First-principles data

Compound & Case & Method & Remark & Result \\
\hline
substitutional W at a top-layer Si site of the Si/Ti-terminated TiSi(210) surface & axes b < c < a & rev-vdW-DF2 & this method missed its lab check on pure metals & substitution energy (W taken from solid W, Si returned to solid Si) 3.37 eV; segregation energy (from the like site 5.0 Å deep, negative if this site is favored) 0.20 eV \\
substitutional S replacing one Si atom at a depth of 5.1 Å beneath the Si-terminated C49-TiSi$_{2}$(021) surface & cell axes ordered a < c < b & RPBE on rescaled rev-vdW-DF2 geometries & the same calculation in rev-vdW-DF2 missed its lab check on pure metals; the real surface would probably be partly covered by its own adatoms & substitution energy (S taken from gaseous H2S minus H2, Si returned to solid Si) 1.00 eV \\